Simulation summary

CaBF5 (space group Pmn2_1) by WC -> computed Eg 7.61 eV
Ga3Al5P7As (space group R3m) by DFT-r2SCAN -> formation energy per atom -0.64 eV per atom
TaCu (space group Pm-3m) by AM05 -> reflectance at 589 nm 57.57 %, index of refraction n for 589 nm light 2.971, extinction coefficient k at 589 nm 3.498, index of refraction n for 193 nm light 1.640, extinction coefficient k at 193 nm 2.238
Ga2SeSTe (space group Cc), +3% shear strain between [010] and [001] by DFT-HSE06 -> computed Eg 2.72 eV
CaCrRh2 (space group P4/mmm), at 6 GPa by DFT-HSE06 -> net magnetic moment μ 0.73 Bohr magnetons per atom
InGa3Al4N8 (space group P3m1) by DFT-HSE06 -> computed minimum direct band gap 2.623 eV, hole effective mass (harmonic mean over directions) 0.822 m_0
η-AuSn4 (space group Ccce), +3.6% shear strain between [001] and [100] by vdW-DF3-opt2 -> electronic DOS in a window of about ±0.2 eV centered on the Fermi energy 0.453 states/eV per atom
KTl2TaSe4 (space group I-42m), on the lattice of RbTl2TaSe4 by DFT-r2SCAN -> elastic Debye temperature θD 94.50 K
ZrTeClI (space group R3m) by DFT (LDA) -> average electron effective mass 0.60 m_0
SnSiO4 (space group Cmmm) by DFT (LDA) -> V/N 9.8 Å³ per atom
FeRhPt4 (space group Amm2) by PET-OMat-S (machine-learned potential) -> formation energy per atom -0.08 eV per atom
Al2TaC2 (space group C2/m), C2/m order by DFT-PBEsol -> compression modulus 188 GPa
Nb2VW (space group P4/mmm) by DFT-r2SCAN -> elastic Debye temperature θD 207.6 K
CH5NSe2 (space group Pc), at 4 GPa by rVV10 -> V/N 11.9 Å³ per atom
Nb3Ni2Si3Ge (space group Cm) by PET-OMat-S (machine-learned potential) -> polycrystalline shear modulus in the Voigt-Reuss-Hill approximation 73.86 GPa, VRH Young's modulus 194.8 GPa, Poisson's ratio νH in the Hill approximation 0.319, aggregate compressional wave velocity VP 6.274 km s⁻¹, transverse wave speed cT in a polycrystalline solid 3.236 km s⁻¹, elastic Debye temperature θD 442.7 K
lithium niobate-type ZnGeO3 by rigid-ion Morse (force field) -> V/N 9.4 Å³ per atom
Zn3Pb5Se4Te4 (space group Cm), on the lattice of Zn3Hg5Se4Te4 by HSE12 -> computed minimum direct band gap 1.096 eV, median of the energy distribution of optical transitions 3.405 eV
WTlOCl4 (space group C2/m) by mBEEF (remark: doubtful: it includes the strain energy of another functional's geometry) -> formation energy per atom -1.26 eV per atom
C40 TaSi2 by DFT-HSE06 (remark: doubtful: it includes the strain energy of another functional's geometry) -> formation energy per atom -0.54 eV per atom [measured: formation enthalpy -28 kcal/mol (C40)]
Ba3CaW2O6F8 (space group P1) by DFT (LDA) (remark: doubtful: it includes the strain energy of another functional's geometry) -> formation energy per atom -3.54 eV per atom
CuAuLi8 (space group I4_1/a), +0.5% biaxial strain in the (001) plane by DFT-HSE06 -> computed Eg 0.00 eV
face-centered cubic Hf by DFT-r2SCAN -> electronic DOS in a window of about ±0.2 eV centered on the Fermi energy 1.345 states/eV per atom, ⟨vF⟩ 4.597 10⁵ m/s, total energy with respect to the R-3m structure 48.28 meV per atom
Nb2CoZn (space group P4/mmm) by DFT-r2SCAN -> V/N 14.9 Å³ per atom
Hf2Pd3Au4 (space group C2/m) by DFT-r2SCAN -> shortest bond length from Pd to its first coordination sphere 2.747 Å, first-shell Pd bond distance (max.) 2.998 Å